DFT results

Formula	Space group	System	Theory	Remark	Result
Ba3Tl2O6	I4/mmm	-	PBEsol	-	density of states within about 0.4 eV of the Fermi level 0.079 states/eV per atom
AgAuSn8	C222	-	HSE12s	-	density of states within about 0.4 eV of the Fermi level 0.394 states/eV per atom
TiPdSi	P-6m2	-	vdW-DF3-opt1	-	density of states within about 0.4 eV of the Fermi level 0.617 states/eV per atom
Sc3HfZr2Ni6	C2/m	-	r2SCAN	doubtful: the cells may differ in a second way, such as a distortion that only some of them made, so their differences needn't come from the stated change	density of states within about 0.4 eV of the Fermi level 0.784 states/eV per atom; highest zone-centre vibration of the computed cell 242.1 cm⁻¹
VAu5	P2/m	+1.5% (001) biaxial strain	PBEsol	-	density of states within about 0.4 eV of the Fermi level 0.700 states/eV per atom; highest zone-centre vibration of the computed cell 191.9 cm⁻¹; largest spin moment on one atom 2.330 μB; energy relative to the unstrained cell 2.561 meV/atom; mean in-plane stress, positive in tension 1.482 GPa
LaNi2P2	I4/mmm	-	PBEsol+SOC	-	density of states within about 0.4 eV of the Fermi level 0.433 states/eV per atom
Y2ScRh3Ni3In3	Imm2	+1% biaxial strain in the (010) plane, other dimensions held	rev-vdW-DF2	-	density of states within about 0.4 eV of the Fermi level 0.674 states/eV per atom
TiAlNb2O8	C222	-	r2SCAN	-	density of states within about 0.4 eV of the Fermi level 0.510 states/eV per atom; highest zone-centre vibration of the computed cell 792.1 cm⁻¹; energy of mixing from TiNbO4 and AlNbO4 in the I-4m2 structure -8.202 meV/atom